DFT results

Bi2WO4(TeO3)2 (No. 15), v_W / r2SCAN+rVV10 with HSE06 band edges / N_unpaired (q = +3): 1 / N_unpaired (q = +2): 0.00 / N_unpaired (q = +1): 1 / N_unpaired (q = -2): 0.00 / N_unpaired (q = -6): 0.00
SrLaGa3O7 (No. 35), v_Ga, site 4e at 0 0.36 0.54 / r2SCAN with HSE06 band edges / N_unpaired (q = -3): 0.00
Be2Si2AsP3 (No. 5), vanadium substituting for Be / r2SCAN with HSE06 band edges (remark: further charges may be stable) / N_unpaired (q = +1): 2 / N_unpaired (q = 0): 3
Mg4P6N12S (No. 217), Li_Mg / r2SCAN with HSE06 band edges (remark: further charges may be stable) / N_unpaired (q = 0): 1 / N_unpaired (q = -1): 0.00
AcCl3 (P63/m), Cl vacancy / r2SCAN+rVV10 with HSE06 band edges / N_unpaired (q = +1): 0.00 / N_unpaired (q = 0): 1 / N_unpaired (q = -1): 0.00
Ba4Sn3O10 (No. 139), v_Sn, site 2a at 0 0 0 / r2SCAN with HSE06 band edges / N_unpaired (q = +2): 0.00 / N_unpaired (q = +1): 1 / N_unpaired (q = 0): 2 / N_unpaired (q = -3): 1 / N_unpaired (q = -4): 0.00
chalcopyrite ZnGeP2 (I-42d), Zn vacancy / r2SCAN with HSE06 band edges (remark: further charges may be stable) / N_unpaired (q = +1): 1 / N_unpaired (q = -2): 0.00
La6WO12 (R-3), W vacancy / r2SCAN with HSE06 band edges / N_unpaired (q = +4): 0.00 / N_unpaired (q = +3): 1 / N_unpaired (q = +2): 0.00 / N_unpaired (q = -1): 1 / N_unpaired (q = -2): 0.00 / N_unpaired (q = -3): 1